Simulation summary

With r2SCAN, we obtain for As₃Ga₆InN₄ [R3m] ((0001) plane strained biaxially by +1%) an a of 3.618 Å, a c-axis length of 62.13 Å, a calculated density of 5.757 g/cm^3, a mean nearest-neighbor separation of 2.075 Å, a minimum distance from As to its nearest neighbors of 2.336 Å and a distance from As to its farthest first-shell neighbor of 2.626 Å.